Simulation summary

DD-PBE0 + transition-state theory with r2SCAN prefactors run on single hydrogen atom at an oxygen vacancy site in amorphous In-Ga-Zn oxide, cation ratio In:Ga:Zn = 5:1:6, per-site values, averaged (remark: a learned potential made the glass; not checked against measurements; in r2SCAN it would probably ionise first at some sites) finished: log10 of the rate in Hz at 100 °C for the lowest-barrier hop that takes H off a metal and into a hydroxyl, charge +1 = -1.2, log10 of the rate in Hz at 250 °C for the lowest-barrier hop that takes H off a metal and into a hydroxyl, charge +1 = 2.8, log10 of the rate in Hz at 400 °C for the lowest-barrier hop that takes H off a metal and into a hydroxyl, charge +1 = 5.1
r2SCAN + transition-state theory run on H_O (one H on an O site) in amorphous In₂O₃, per-site values, averaged (remark: a learned potential made the glass; not checked against measurements; in r2SCAN it would probably ionise first at some sites) finished: log10 of the rate in Hz at 100 °C for the lowest-barrier hop that takes H off a metal and into a hydroxyl, charge +1 = -1.7, log10 of the rate in Hz at 250 °C for the lowest-barrier hop that takes H off a metal and into a hydroxyl, charge +1 = 2.5, log10 of the rate in Hz at 400 °C for the lowest-barrier hop that takes H off a metal and into a hydroxyl, charge +1 = 4.9